First-principles data

InAs:Hg (F-43m, N_Hg = 5.6×10²⁰ cm⁻³, 3.12% of In sites), periodic array of neutral dopants, at the undoped r2SCAN+rVV10 lattice, no spin-orbit coupling by TASK on r2SCAN geometries (remark: not checked against measurements) => VBM shift upon doping, with host-core alignment 0.112 eV, retained spectral weight at the valence band maximum (VBM) 94 %, VBM weight on Hg 3.6 %, EC(doped) − EC(undoped) with the host cores aligned 0.031 eV, spectral weight PKm(k) of the conduction band edge state 100 %, Hg contribution to the conduction band minimum 1.7 %
Zn2SnO4 (P4122) with Mo on 25% of the Sn sites (3.1×10²¹ cm⁻³), periodic array of neutral dopants, at the undoped r2SCAN lattice, no spin-orbit coupling by r2SCAN (remark: not checked against measurements) => VBM shift upon doping, with host-core alignment -0.023 eV, retained spectral weight at the valence band maximum (VBM) 95 %, VBM weight on Mo 0.5 %, minority-minus-majority spin splitting of the valence band maximum (VBM) 0.027 eV, EC(doped) − EC(undoped) with the host cores aligned 0.296 eV, spectral weight PKm(k) of the conduction band edge state 85 %
AlSb:Zn (F-43m, N_Zn = 5.4×10²⁰ cm⁻³, 3.12% of Al sites), periodic array of neutral dopants, at the undoped r2SCAN+rVV10 lattice, no spin-orbit coupling by LAK on r2SCAN geometries (remark: not checked against measurements) => VBM shift upon doping, with host-core alignment 0.096 eV, retained spectral weight at the valence band maximum (VBM) 96 %, VBM weight on Zn 1.8 %, EC(doped) − EC(undoped) with the host cores aligned 0.051 eV, spectral weight PKm(k) of the conduction band edge state 99 %, Zn contribution to the conduction band minimum 0.8 %
Be-doped InAlP2 (P-4m2, 1.4×10²¹ cm⁻³, 12.5% of In sites substituted), ordered alloy, periodic array of neutral dopants, at the undoped r2SCAN lattice, no spin-orbit coupling by r2SCAN (remark: not checked against measurements) => VBM shift upon doping, with host-core alignment 0.082 eV, retained spectral weight at the valence band maximum (VBM) 96 %, VBM weight on Be 0.9 %, EC(doped) − EC(undoped) with the host cores aligned 0.106 eV, spectral weight PKm(k) of the conduction band edge state 98 %, Be contribution to the conduction band minimum 2.6 %
β-Ga2O3 (C2/m) with As on 8.33% of the Ga sites (3.2×10²¹ cm⁻³), periodic array of neutral dopants, site beside 6 O, at the undoped r2SCAN lattice, site symmetry m, no spin-orbit coupling by HSE06 on r2SCAN geometries (remark: not checked against measurements) => VBM shift upon doping, with host-core alignment -0.104 eV, retained spectral weight at the valence band maximum (VBM) 93 %, VBM weight on As 0.1 %